DFT results

crystal & space group & system & method & remark & mean electron mass [electron masses] & measured \\
\hline
BaNb2Bi2O11 & R-3m & - & PBE & - & 0.35 & - \\
SSe₃Sn₂ & - & nanosheet & PW91 & - & 0.32 & - \\
SrCaSn2O6 & P4/mmm & - & TPSS & - & 0.20 & - \\
hexagonal InGaO3 & P63/mmc & on the lattice of LuGaO3 & PBEsol & - & 0.18 & - \\
Al₂InN₄Sc & Pm, #6 & +1.2% [010] uniaxial strain & PBE & - & 0.25 & - \\
SrPbTi2O6 & Imm2 & +3% uniaxial strain along [001] & LDA+U & - & 0.94 & - \\
willemite-II silicon nitride & - & - & PBE & - & 0.73 & Si3N4 (amorphous): electron mass = 0.5 m_e (film, approximate value) \\
BaCaO₆Sn₂ & P4/mmm, #123 & - & r2SCAN & - & 0.22 & - \\
Mo₃S₅Te & - & nanosheet, ε_biax = +1% in plane & GFN1-xTB (tight binding) & - & 0.58 & - \\
thallium pyrovanadate (Tl₄V₂O₇) & P3̄m1, #164 & -1% [11̄00] uniaxial strain & r2SCAN & doubtful & 1.40 & - \\
AlB₃N₄ & Imm2, #44 & under an applied pressure of 1.5 GPa & PBE+D4 & doubtful & 0.88 & - \\
La₄O₁₂Ti₃ & R3̄, #148 & (0001) in-plane biaxial strain of -1.5% & PBEsol & - & 1.67 & - \\